[GFN1-xTB (tight binding)] Ga2AlBAs4 in P3m1: atomic volume = 20.6 Å^3/atom
[SCAN] Ca2GeO4 in Pbam (remark: doubtful: it includes the strain energy of another functional's geometry): formation energy = -2.74 eV atom⁻¹